1. clean W(100), one impact of a neutral 8 eV He atom, incident along the normal, on a line that passes 1.86 Å from W at the top and 1.99 Å from W at the top, slab at 0 K, at the moment of the greatest force on the projectile: PBEsol on r2SCAN geometries (remark: not checked against measurements; one trajectory, not a mean) system potential energy measured from that of the unperturbed target and the free projectile 6.11 eV